formula  space group  case  functional  remark  result
KNa2AcI6  R3  neutral I interstitial, 30-atom cell  DFT (PBEsol)  -  total magnetic moment per cell 1 μB; largest local spin magnetic moment μ$_{spin}$ 0.373 μB
magnesium scandium molybdenum oxide MgSc$_2$MoO$_6$  R3, No. 146  point defect $\mathrm{Sc_{i}}$[0], 40 atoms per supercell  DFT (r2SCAN)  -  total magnetic moment per cell 9 μB; largest local spin magnetic moment μ$_{spin}$ 1.695 μB
silver cobalt chloride AgCoCl$_3$  -  point defect $\mathrm{V_{Co}}$[0] in a sheet, 20 atoms per supercell  DFT (PBEsol)  not the ground state  total magnetic moment per cell 11 μB; largest local spin magnetic moment μ$_{spin}$ 2.581 μB
Na2UTeO7  Ama2  Pb substituting for Na (8-fold site), 1 in 8  DFT (r2SCAN)  -  total magnetic moment per cell 1 μB; largest local spin magnetic moment μ$_{spin}$ 0.341 μB
alpha-UO$_3$  P$\bar{3}$m1, No. 164  point defect $\mathrm{Cl_{O}}$ (2-fold site), on 1 of 27 sublattice sites  LDA+U+SOC  doubtful  total magnetic moment per cell 0.463 μB; largest local spin magnetic moment μ$_{spin}$ 0.470 μB; maximum magnitude of the site-projected orbital moment 1.207 μB
manganese iodide MnI$_4$  P$\bar{1}$, No. 2  point defect $\mathrm{Fe_{Mn}}$, on 1 of 6 sublattice sites  BEEF-vdW  doubtful: it relaxed to a cell whose proportions differ from the given one's by over 8%  total magnetic moment per cell 19.01 μB; largest local spin magnetic moment μ$_{spin}$ 3.410 μB
ordered Cs$_{0.6}$Li$_{0.4}$Br  Imm2, No. 44  point defect $\mathrm{V_{Br}}$[0] (14-fold site), 30 atoms per supercell  DFT (PBEsol)  -  total magnetic moment per cell 0.907 μB; largest local spin magnetic moment μ$_{spin}$ 0.048 μB
Al$_3$AsSb$_2$  P6$_3$mc, No. 186  point defect $\mathrm{V_{Al}}$[0] (next to 3 As and 1 Sb), 48 atoms per supercell  DFT (r2SCAN)  doubtful: the moment doesn't fit the electron count, so bands are partly filled on this k-mesh  total magnetic moment per cell 1.533 μB; largest local spin magnetic moment μ$_{spin}$ 0.272 μB
TiMo2Se2Te4  P3m1  Br substituting for Te (site 2 of 4), 1 in 16  r2SCAN+rVV10  -  total magnetic moment per cell 1 μB; largest local spin magnetic moment μ$_{spin}$ 0.171 μB
gadolinium oxide GdO$_2$  C2/m, No. 12  point defect $\mathrm{S_{O}}$ (4-fold site), on 1 of 16 sublattice sites  DFT (PBEsol)  -  total magnetic moment per cell 56 μB; largest local spin magnetic moment μ$_{spin}$ 6.869 μB
zirconium tin sulfide ZrSn$_3$S$_8$  P$\bar{3}$m1, No. 164  point defect $\mathrm{Br_{S}}$ (site 4 of 4), on 1 of 24 sublattice sites  TASK  doubtful: the moment doesn't fit the electron count, so bands are partly filled on this k-mesh  total magnetic moment per cell 0.579 μB; largest local spin magnetic moment μ$_{spin}$ 0.054 μB
sodium lithium telluride NaLiTe  P$\bar{6}$2m, No. 189  point defect $\mathrm{As_{Te}}$ (next to 6 Li and 3 Na), on 1 of 9 sublattice sites  DFT (LDA)  doubtful  total magnetic moment per cell 0.194 μB; largest local spin magnetic moment μ$_{spin}$ 0.035 μB
Zr$_2$TiGeO$_8$  C2/m, No. 12  point defect $\mathrm{V_{Zr}}$[0], 36 atoms per supercell  r2SCAN+rVV10  -  total magnetic moment per cell 4 μB; largest local spin magnetic moment μ$_{spin}$ 0.612 μB
2H-AgAlO$_2$  -  point defect $\mathrm{Se_{Ag}}$, on 1 of 8 sublattice sites  DFT (PBEsol)  doubtful  total magnetic moment per cell 0.101 μB; largest local spin magnetic moment μ$_{spin}$ 0.021 μB
ordered In$_{0.25}$Al$_{0.75}$P$_{0.25}$As$_{0.75}$  Pmm2, No. 25  point defect $\mathrm{Mg_{In}}$, on 1 of 4 sublattice sites  DFT (PBEsol)  doubtful  total magnetic moment per cell 0.231 μB; largest local spin magnetic moment μ$_{spin}$ 0.061 μB
magnesium mercury sulfide Mg$_2$HgS$_3$  Fdd2, No. 43  point defect $\mathrm{Sb_{Hg}}$, on 1 of 4 sublattice sites  r2SCAN+D3(BJ)-ATM  -  total magnetic moment per cell 1 μB; largest local spin magnetic moment μ$_{spin}$ 0.312 μB
PbCdI4  C2/m  In substituting for Cd, 1 in 6  r2SCAN+D3(BJ)  doubtful  total magnetic moment per cell 0.500 μB; largest local spin magnetic moment μ$_{spin}$ 0.177 μB
CuH$_6$N$_2$Br  C2/c, No. 15  point defect $\mathrm{Pb_{Cu}}$, on 1 of 4 sublattice sites  r2SCAN+rVV10  -  total magnetic moment per cell 1 μB; largest local spin magnetic moment μ$_{spin}$ 0.183 μB
W$_2$MoS$_4$Te$_2$  -  point defect $\mathrm{Mo_{Te}}$[0] (next to 1 Mo and 2 W) in a sheet, 27 atoms per supercell  DFT (LDA)  -  total magnetic moment per cell 2 μB; largest local spin magnetic moment μ$_{spin}$ 1.450 μB
BaRuSbO$_6$  P312, No. 149  point defect $\mathrm{H_{i}}$[0], 27 atoms per supercell  MS-B86bl  -  total magnetic moment per cell 8 μB; largest local spin magnetic moment μ$_{spin}$ 1.916 μB
CuBS2  I-42d  Pt substituting for B, 1 in 8  DFT (r2SCAN)  -  total magnetic moment per cell 1 μB; largest local spin magnetic moment μ$_{spin}$ 0.293 μB
gallium sulfide GaS  R$\bar{3}$m, No. 166  point defect $\mathrm{Ni_{Ga}}$, on 1 of 14 sublattice sites  DFT (r2SCAN)  -  total magnetic moment per cell 1 μB; largest local spin magnetic moment μ$_{spin}$ 0.811 μB
In$_6$Se$_5$S  P3m1, No. 156  point defect $\mathrm{Cd_{In}}$ (site 2 of 6), on 1 of 18 sublattice sites  r2SCAN+D3(BJ)-ATM  doubtful  total magnetic moment per cell 0.250 μB; largest local spin magnetic moment μ$_{spin}$ 0.026 μB
CeCu2In  Fm-3m  Au substituting for Cu, 1 in 16  v2-sregTM  doubtful  total magnetic moment per cell 6.03 μB; largest local spin magnetic moment μ$_{spin}$ 0.679 μB
scandium aluminum nitride ScAl$_2$N$_3$  Cm, No. 8  point defect $\mathrm{F_{i}}$[0], 36 atoms per supercell  TPSS  -  total magnetic moment per cell 1 μB; largest local spin magnetic moment μ$_{spin}$ 0.399 μB
magnesium copper oxide Mg$_5$CuO$_6$  C2/m, No. 12  point defect $\mathrm{Fe_{Cu}}$, on 1 of 4 sublattice sites  MVS  -  total magnetic moment per cell 7 μB; largest local spin magnetic moment μ$_{spin}$ 4.065 μB
ordered Sc$_{0.2}$Al$_{0.8}$N  I$\bar{4}$m2, No. 119  point defect $\mathrm{V_{Sc}}$[0], 50 atoms per supercell  DFT (r2SCAN)  -  total magnetic moment per cell 3 μB; largest local spin magnetic moment μ$_{spin}$ 0.531 μB
rhombohedral BiFeO$_3$  -  point defect $\mathrm{Ta_{Fe}}$, on 1 of 6 sublattice sites  SCAN  doubtful: the moment doesn't fit the electron count, so bands are partly filled on this k-mesh  total magnetic moment per cell 3.843 μB; largest local spin magnetic moment μ$_{spin}$ 3.926 μB
ordered Rb$_{1.5}$Na$_{0.5}$BeF$_4$  P$\bar{3}$m1, No. 164  point defect $\mathrm{V_{Rb}}$[0] (12-fold site), 28 atoms per supercell  r2SCAN+D4  -  total magnetic moment per cell 1 μB; largest local spin magnetic moment μ$_{spin}$ 0.187 μB
bismuth chromium fluoride BiCrF$_6$  R$\bar{3}$, No. 148  point defect $\mathrm{Cr_{i}}$[0], 32 atoms per supercell  DFT (PBEsol)  -  total magnetic moment per cell 18 μB; largest local spin magnetic moment μ$_{spin}$ 3.262 μB
francium ruthenium fluoride FrRuF$_6$  R$\bar{3}$m, No. 166  point defect $\mathrm{Cu_{i}}$[0], 24 atoms per supercell  DFT (r2SCAN)  -  total magnetic moment per cell 8 μB; largest local spin magnetic moment μ$_{spin}$ 1.824 μB
yttrium vanadium oxide Y$_2$V$_2$O$_7$  C2/m, No. 12  point defect $\mathrm{Cl_{O}}$ (site 3 of 3), on 1 of 21 sublattice sites  TASK  -  total magnetic moment per cell 7 μB; largest local spin magnetic moment μ$_{spin}$ 1.713 μB